crystal, system, functional, remark, quadrupole coupling C_Q of ¹⁷O [MHz], field-gradient asymmetry η
underdense amorphous InGaZnO4 of density 5.53 g/cm³, "O atom (bonded to 2 In and 2 Zn; 3.28 Å from the defect) at an O vacancy holding one H (charge -1; as H on metal; the missing O was bonded to 3 In and 1 Ga; nearest metals Zn at 1.4 Å, In at 1.8 Å, In at 2.3 Å, Ga at 3.0 Å and Ga at 3.5 Å)", r²SCAN, "such values missed their lab check; a learned potential made the glass; metals trap two of the electrons, and in HSE06 such forms are almost never as stable as charge +1; includes a lasting rearrangement of the glass", 2.73, 0.88